Computed values

Q: What does r2SCAN+rVV10 give for GeSe (100) [Pnma]/InSbS<sub>3</sub> (001) [Pnma]?
A: The ideal work of separation is 0.264 J/m2, the smallest cross-interface atomic separation is 3.36 Å and the dipole-induced potential shift at the interface is 0.0782 eV.

Q: What does r2SCAN+rVV10 give for TiAl<sub>3</sub> (101) [I4/mmm]/BaAg<sub>2</sub> (011) [Imma]?
A: The ideal work of separation is 1.77 J/m2, the smallest cross-interface atomic separation is 2.54 Å and the ΔΦ (TiAl<sub>3</sub> relative to BaAg<sub>2</sub>) is 2.20 eV.

Q: What does r2SCAN+rVV10 give for Al (111) [Fm-3m]/La<sub>4</sub>Ti<sub>3</sub>O<sub>12</sub> (0001) [R-3] (remark: this method failed a lab check: work of separation)?
A: The ideal work of separation is 0.978 J/m2.

Q: What does r2SCAN+rVV10 give for CuAlO<sub>2</sub> (01-12) [R-3m]/Cu<sub>2</sub>O (110) [Pn-3m]?
A: The ideal work of separation is 1.13 J/m2, the smallest cross-interface atomic separation is 1.87 Å and the dipole-induced potential shift at the interface is -0.153 eV.